{"formula": "CuLa3(100) surface", "sg": "Pnma", "case": "film thickness 7.0 Å", "xc": "BEEF-vdW", "remark": "doubtful: it includes the strain energy of another functional's geometry", "surface energy [J/m2]": 0.85}
{"formula": "Ga2AgS3I", "sg": "P1", "case": "neutral vacancy on the I sublattice, cell size N_atoms = 35", "xc": "PBEsol", "net spin moment of the cell [μB]": 1, "largest spin moment on one atom [μB]": 0.158}
{"formula": "Al4Si(100) surface", "sg": "I4/m", "case": "film thickness 12.5 Å", "xc": "HSE06", "remark": "doubtful: it includes the strain energy of another functional's geometry", "surface energy [J/m2]": 1.01}
{"formula": "MoSTe", "sg": "Pmmn", "case": "two-dimensional structure, 2-layer", "xc": "rev-vdW-DF2", "electron affinity [eV]": 4.21}
{"formula": "Ga2ZnAu2(0001) surface", "sg": "P-3m1", "case": "film thickness 5.3 Å", "xc": "PBEsol", "calculated band gap [eV]": 0.00}
{"formula": "AuPd3Te8", "sg": "C2/m", "case": "As replacing Au, substitution level 1/4", "xc": "r²SCAN", "density of states within about 0.4 eV of the Fermi level [states/eV per atom]": 0.467}
{"formula": "Ti5Mo", "sg": "P-1", "case": "(110) surface, 10.5 Å film", "xc": "HSEsol", "work function [eV]": 3.96}
{"formula": "PdCuSn4", "sg": "Fmmm", "case": "Cd substituting for Cu, 1 in 4", "xc": "LDA", "remark": "doubtful: it includes the strain energy of another functional's geometry", "substitution energy [eV]": -0.11}
{"formula": "SrLaZn2Si2", "sg": "P-3m1", "case": "(11-20) surface, 8.4 Å film", "xc": "WC", "surface energy [J/m2]": 1.39}
{"formula": "Ti2ZnN", "sg": "P63/mmc", "case": "C substituting for N, 1 in 8", "xc": "r²SCAN", "density of states within about 0.4 eV of the Fermi level [states/eV per atom]": 0.495}
{"formula": "AgNi2PdSc4", "sg": "R-3m", "case": "neutral vacancy on the Ni sublattice, cell size N_atoms = 32", "xc": "HSE06", "density of states within about 0.4 eV of the Fermi level [states/eV per atom]": 0.540}
{"formula": "Au3Pd5", "sg": "Cmmm", "xc": "rVV10", "density of states within about 0.4 eV of the Fermi level [states/eV per atom]": 1.197}
{"formula": "Y8Ge5S", "sg": "I-4", "case": "As substituting for Ge (site 2 of 2), 1 in 10", "xc": "SevenNet-0 (machine-learned potential)", "substitution energy [eV]": -0.99}
{"formula": "Hf2TiRu4Al", "sg": "Pmmm", "xc": "OFR2", "density of states within about 0.4 eV of the Fermi level [states/eV per atom]": 0.362}
{"formula": "YIn7", "sg": "Fm-3m", "case": "neutral O interstitial, 32-atom cell", "xc": "LDA", "density of states within about 0.4 eV of the Fermi level [states/eV per atom]": 0.478}
{"formula": "AgBa4Ge(001) surface", "sg": "C2/c", "case": "film thickness 12.3 Å", "xc": "PBEsol", "surface energy [J/m2]": 0.45}
{"formula": "AlNbZrC(11-20) surface", "sg": "P-6m2", "case": "film thickness 4.8 Å", "xc": "r²SCAN", "mean distance to the nearest neighbour [Å]": 2.276, "distance between the film's outermost nuclei [Å]": 3.359, "shortest distance between two atoms [Å]": 2.049}
{"formula": "Al5InSb6", "sg": "Pm", "case": "neutral vacancy on the Sb sublattice (site 5 of 6), 24-atom simulation cell, with respect to the elemental phases", "xc": "HSE06", "remark": "doubtful: it includes the strain energy of another functional's geometry", "formation energy [eV]": 3.87}
{"formula": "AgCu3N4C4O4", "sg": "P-1", "xc": "TM", "remark": "doubtful: it includes the strain energy of another functional's geometry", "formation energy [eV/atom]": 0.40}
{"formula": "Ta3HfN6", "sg": "P21/m", "case": "neutral vacancy on the Ta sublattice (site 3 of 3), cell size N_atoms = 40", "xc": "r2SCAN+SOC", "density of states within about 0.4 eV of the Fermi level [states/eV per atom]": 0.121}
{"formula": "NiAl2", "sg": "C2/m", "xc": "LDA", "density of states within about 0.2 eV of the Fermi level [states/eV per atom]": 0.422}
{"formula": "GaInAgLa(110) surface", "sg": "F-43m", "case": "film thickness 7.5 Å", "xc": "HSE12+SOC", "remark": "doubtful", "work function [eV]": 3.84}
{"formula": "ordered In0.5Al0.5P0.5As0.5", "sg": "I212121", "case": "neutral vacancy on the P sublattice, 32-atom simulation cell, with respect to the elemental phases", "xc": "HSE06", "remark": "doubtful: it includes the strain energy of another functional's geometry", "formation energy [eV]": 3.54}
{"formula": "In2Pt3Sb(010) surface", "sg": "Cmcm", "case": "film thickness 10.6 Å", "xc": "HISS", "remark": "doubtful: it includes the strain energy of another functional's geometry", "surface energy [J/m2]": 1.02}